the gas-phase dissociative ionization e⁻ + TeMe(OtBu) → TeMe + OtBu⁺ (rearranged) + 2 e⁻
functional: ωB97M-V//ωB97X-D3(BJ)
remark: not checked against measurements
thermochemical reaction threshold ΔE(0 K): 7.98 eV

Ge(100)-(2×1):H,OH (one of each per dimer, OH at the same end of every dimer in a row), band of the Hf-N stretch of N bonded to two C and Hf (mixed with the rock of CH3 bonded to C; the highest in wavenumber of 3 such; one mode per cell) at the reacting site after the step O-H* + Hf(NEtMe)4 → O-Hf(NEtMe)3* + HNEtMe, 1.3 nm² cell
functional: rev-vdW-DF2
remark: the product may have lower forms
mean bond distance of the stretching bonds: 2.022 Å